## clean (110) surface of RuAl, surface Ru atom (bonded to 2 H, 6 Al and 4 Ru, and to B of the adsorbate; 0.2 Å above the adsorbate-free surface's top heavy atom) beside reacted B2H6 (split into B2H4 (on Ru) and 2 × H (on Ru)), areal coverage of 1.00 per square nanometer
r2SCAN ΔSCF on r2SCAN+rVV10 geometries results
remark: its lab check passed, but had no case like this; its calibration, in a metal, may not carry over; other products may be lower
Ru 3d5/2 binding energy (referenced to the Fermi level, calibrated to one measured line): 279.48 eV

## pristine Ru(0001), surface Ru atom (bonded to 9 Ru, and to S of the adsorbate; level with the adsorbate-free surface's top heavy atom) beside intact adsorbed thiophene, areal coverage of 0.99 per square nanometer
r2SCAN ΔSCF on r2SCAN+rVV10 geometries results
remark: its lab check passed, but had no case like this; at best metastable, as a reacted form is lower
Ru 3d5/2 binding energy (referenced to the Fermi level, calibrated to one measured line): 279.70 eV
ΔE$_B$(Ru 3d5/2) relative to the substrate line: -0.30 eV
Ru 3d5/2 BE shift from the substrate line (initial-state part only): -0.31 eV
final-state (screening) contribution to the Ru 3d5/2 binding energy shift from the substrate line: 0.01 eV